When the recoil ejection of F from the surface of (110) surface of aluminum, initially bare, with 8.9 fluorine atoms added per square nanometer (kick along the outward normal to the F atom, which has 1 F-Al bond to the surface and is outermost, 0.90 nm² cell at 0 K, one trajectory after a recoil of 8.492 eV) is calculated with r2SCAN molecular dynamics, the height of the F atom above its initial position at 6.02 fs is 0.54 angstrom, the height of the F atom above its initial position at 13.06 fs is 1.06 angstrom, the height of the F atom above its initial position at 20.13 fs is 1.50 angstrom, the height of the F atom above its initial position at 30.59 fs is 2.01 angstrom, the height of the F atom above its initial position at 43.24 fs is 2.52 angstrom and the height of the F atom above its initial position at 57.59 fs is 3.01 angstrom.
We ran rev-vdW-DF2 on SiMe3Cl adsorbed on bare tetragonal W2N(001), of the β-Mo2N type (coverage 0.68 per nm², intact) (remark: the surface is metastable, as it has a lower form; at best metastable, as a reacted form is lower in r2SCAN+rVV10) and found that its length of the shortest adsorbate-to-surface Cl-W bond is 2.61 angstrom.
When interfacial diffusion of N at the Cu(111)/Ru(0001) coincidence interface (matched at 13:12 surface cells, rotated by 16.1°, Ru strained by -2.7% and -2.7%) is calculated with PBEsol (remark: the same calculation in r2SCAN missed its lab check; an idealized interface), the E(N_i) − E(most stable N state there) is 0.00 eV.
When the Nb_4 cluster on a 1T-PtSe2 monolayer (lowest flat-lying form) is calculated with r2SCAN+rVV10 (remark: the flat form isn't level), the shortest Nb-Nb distance in the cluster is 2.61 angstrom, the shortest distance to a surface Se atom is 2.48 angstrom, the net atomic charge summed over the cluster, Bader method is 2.88 e, the Σm_Hirshfeld over the cluster atoms (spin only) is 1.9 Bohr magnetons and the metal–support adhesion energy of the whole cluster, with the free cluster held in its adsorbed shape (positive if bound) is 7.43 eV.
We ran HSEsol on Ag on Zn's site next to a vacancy of Zn in wurtzite ZnO (space group P63mc) (in its lowest form at each charge) (remark: not checked against measurements) and found that its lowest principal value of the force dipole tensor at defect charge q = -1, Fermi level at the top of the valence band (positive when it dilates the crystal) is -4.9 eV, its intermediate principal double-force moment of the defect (elastic dipole, positive = expansive), charge -1, Fermi level at the top of the valence band is 3.5 eV and its P_1 in the -1 charge state for E_F = E_v (elastic dipole principal values ordered P_1 ≥ P_2 ≥ P_3, positive for dilatation of the crystal) is 5.5 eV.
When a Si dangling bond (backed by two O and one Si) near the interface of SiO2 on Si(001) (model 2) (0.9 Å into the amorphous SiO2 from interface 1, total charge 0, reaction: Si-H + NH3 → Si-NH2 + H2) is calculated with r2SCAN + harmonic transition-state theory (remark: one path at one site in one model; only H's modes are counted; no tunnelling; not checked against measurements), the forward kinetic isotope effect, k_H/k_D, at 125 °C is 4.9, the forward kinetic isotope effect, k_H/k_D, at 400 °C is 2.7, the deuterium kinetic isotope effect (k_H/k_D) for the backward reaction at 125 °C is 2.4 and the deuterium kinetic isotope effect (k_H/k_D) for the backward reaction at 400 °C is 2.1.
When the RhF6···HN(CH3)2 reactant complex on the gas-phase protonolysis pathway to Rh(N(CH3)2)F5 + HF (quartet) is calculated with PBE0-D3(BJ)//ωB97X-D3(BJ) (remark: not checked against measurements), the H_rel (298 K, separated reactants as zero) is -249.7 kJ/mol.
We ran LDA on r2SCAN+rVV10 geometries on a free-standing (101) film of 6 cation layers cut from tetragonal (P42/nmc) ZrO2 (indexed on a 3.6 × 3.6 × 5.2 Å cell, with 2 H2O taken up on each face, doped with 2 Al for Zr and 1 O vacancy per 45 Å² cell, dopants in the outermost cation layer) (remark: not checked against measurements; includes a lasting rearrangement of the host) and found that its ΔE_sol vs. corundum and monoclinic ZrO2 is 0.112 eV per Al.
When the B-Bi pair (B_Si–Bi_Si) in elemental silicon-I (in its lowest form at each charge) is calculated with r2SCAN, the relaxation volume of the defect with charge 0 is -1.2 Å³, the strain derivative of the formation energy in charge state 0 under tensile biaxial strain in the (001) plane is 9 meV/%, the strain derivative of the defect formation energy for uniaxial stress along [110] (tensile strain positive), charge state 0, minimum over defect orientations is -3 meV/% and the highest slope of formation energy vs. tensile strain among defect orientations, uniaxial stress along [110], charge 0 is 12 meV/%.
When the transition state of the gas-phase protolysis Ti(CH3)Cl3 + (CH3)3CNH2 → Ti((CH3)3CNH)(CH3)Cl2 + HCl (singlet path) is calculated with ωB97X-D3(BJ), the unsigned imaginary frequency ν_i is 607 1/cm and the Hirshfeld fragment charge (first reactant) is -0.16 e.
We ran optB88-vdW on rev-vdW-DF2 geometries on an ordered monolayer of the amine C8H19N (R-NH2 → RNH2*, R = octyl) on bare α-Al2O3(1-102) slab (2.74 molecules per nm², 2 per cell) (remark: not checked against measurements) and found that its energy of reaction per attached molecule starting from the unfunctionalised substrate and the gas (negative if downhill) is -2.59 eV.
We ran harmonic transition-state theory on RPBE//rev-vdW-DF2 on the surface step SiH3CH3* → CH3* + SiH3* on Si-terminated C54-TiSi2(111) with a preadsorbed CH3CH(CH3)O coverage of 4.4 nm⁻² (1.36 nm² cell) (remark: the surface itself rearranges; the layer rearranges into a higher form than its reference, and a lower one may exist; an adsorbed state may be short-lived; the layer has a lower arrangement that the search missed; counts from the reactant's rearranged layer; the top may be too high, as its layer is in a higher form than the reactant's; the search may have missed a lower arrangement of the layer) and found that its 300 °C reverse rate constant per site at unit coverages, log10(k/s⁻¹) is 11.6.
When an F atom (in C4F5; bonded to C, and to Hf of the surface) of reacted hexafluorobutadiene (split into C4F5 (on Hf and O) and F (on Hf)) on fluorine-terminated m-HfO2(001) with a bridging F density of 7.6 nm⁻² (coverage 0.95 per nm²) is calculated with HSE06 ΔSCF on r2SCAN+rVV10 geometries (remark: not checked against measurements; one of several forms of this termination; the surface is metastable, as it has a lower form; other products may be lower), the ΔE_B(F 1s) relative to gas-phase C4F6, F bonded to C at 1.35 Å is -0.24 eV.
We ran PBEsol on HSE06 geometries on Hf-site Mn (Mn_Hf) in ordered Hf0.5Zr0.5O2 (space group Pc, No. 7) (polar orthorhombic phase, Hf and Zr in alternate (001) planes, charge -2, spin 5/2, about C1 symmetry, nucleus: Mn with 6 O at 2.09 to 2.34 Å, part of the defect and with the most spin) (remark: not checked against measurements; the sign means little, as η is near 1) and found that its e²Qq/h (⁵⁵Mn) is -21.6 MHz.
We ran rev-vdW-DF2 on an ordered monolayer of the silanetriol C7H10O3Si (O-H* + R-Si(OH)3 → O-Si(OH)2R* + H2O, R = benzyl) on β-Si3N4(0001) substrate with 6.0 OH sites/nm² and 6.0 NH sites/nm² (2 molecules per nm², 1 per cell) (remark: the silanes aren't cross-linked) and found that its mean number of surface anchoring bonds is 1 per molecule and its bond length between the molecule's anchoring Si atom and the substrate O is 1.63 angstrom.
We ran LAK on r2SCAN geometries on an O atom (bonded to 1 Ga and 2 Zn; 2.83 Å from the defect) at an O vacancy holding one H (charge +1; as H on metal; the missing O was bonded to 3 Ga; nearest metals Ga at 1.9 Å, Ga at 2.4 Å, Ga at 2.8 Å, Zn at 2.9 Å and Zn at 3.4 Å) in gallium zinc oxide (amorphous, 1 Ga per 1 Zn) (remark: such values missed their lab check; a learned potential made the glass) and found that its oxygen-17 quadrupolar coupling C_Q is 4.43 MHz.
When an O atom (bonded to 1 In and 2 Ga; 3.43 Å from the defect) at an O vacancy (charge +2; the missing O was bonded to 1 In, 2 Ga and 1 Zn; nearest metals Ga at 1.9 Å, Zn at 2.2 Å, In at 2.3 Å, Ga at 2.4 Å and Ga at 3.5 Å) in amorphous In-Ga-Zn oxide (In:Ga:Zn = 1:4:1) is calculated with HSE06 on r2SCAN geometries (remark: such values missed their lab check; a learned potential made the glass; includes a lasting rearrangement of the glass), the oxygen-17 quadrupolar coupling C_Q is 5.49 MHz.
When Cu(P(CH3)3)(acac) adsorbed on Al-terminated θ-CuAl2(001) precovered with 15.9 Al per nm² (1.83 nm² cell, acac: acetylacetonate) is calculated with r2SCAN+rVV10//rev-vdW-DF2 (remark: the same calculation in rev-vdW-DF2 missed its lab check on clean surfaces; an adsorbed state may be short-lived), the chemisorption or physisorption energy (negative if bound) is -3.24 eV.
When SiH2Cl2 adsorbed on Si-terminated MnP-type RhSi(011) (axes b < a < c) precovered with 10.1 F per nm² (1.58 nm² cell) is calculated with rev-vdW-DF2 (remark: the surface itself rearranges; the layer rearranges into a lower form than its reference; the layer has a lower arrangement that the search missed; may include a further rebuilding of the surface), the longest Cl-Si bond length in the adsorbate is 2.04 angstrom and the longest Si-H bond length in the adsorbate is 1.56 angstrom.
When the gas-phase oxidative addition Rh(EtCp) + GeH4 → RhH(EtCp)(GeH3) is calculated with PBE0-D3(BJ)//ωB97X-D3(BJ) (remark: the same calculation in ωB97M-V missed its lab check on transition metals' reaction enthalpies; a species has a lower isomer), the heat of reaction ΔH at 298 K is -177.5 kJ/mol.
We ran rev-vdW-DF2 on an ordered monolayer of the sulfonic acid C18H38O3S (R-SO3H → RSO3* + ½ H2, R = octadecyl) on bare RuAl(110) surface (3.99 molecules per nm², 1 per cell) (remark: this kind of calculation missed its lab check; r2SCAN+rVV10's magnetism here may be an artefact; such tilts were far too large) and found that its inclination of the molecular tails to the surface normal is 46 deg.
When F-43m GaP containing 3.9×10²⁰ cm⁻³ of Cd_Ga defects (1.56% of Ga sites) (periodic array of neutral dopants, at the undoped r2SCAN lattice, no spin-orbit coupling) is calculated with TASK on r2SCAN geometries (remark: the same calculation in HSE06 missed its lab check), the theoretical doping-induced change in the separation of the host-like conduction and valence band edges is -0.066 eV.
When the band of the N-C stretch of CH3 bonded to N (mixed with the rock of CH3 bonded to N; N-C stretch of CH2 bonded to C and N; the 2nd highest in wavenumber of 3 such; one mode per cell) at the reacting site after the step Hf(NEtMe)4 → Hf(NEtMe)3* + NEtMe* on clean p(2×2)-reconstructed Ge(100) surface with asymmetric dimers (1.3 nm² cell) is calculated with r2SCAN+rVV10 (remark: the product may have lower forms), the average length of the stretching bonds is 1.453 angstrom, the interatomic force constant along the bond axis, from the Cartesian Hessian is 19.5 eV/Å² and the relative contribution of the named vibration to the band is 29 %.
We ran PBEsol ΔSCF on r2SCAN+rVV10 geometries on an N atom (bonded to 3 Si, and to Ti of the surface) of intact adsorbed trisilylamine on hydroxyl-covered anatase TiO2(001) with a terminal OH density of 4.7 × 10¹⁴ cm⁻² (coverage 0.78 per nm²) (remark: not checked against measurements; the real surface's full reconstruction is left out) and found that its ΔE_B(N 1s) relative to N bound to 3 Si in SiH3(NSi2H6)(g) is -0.82 eV.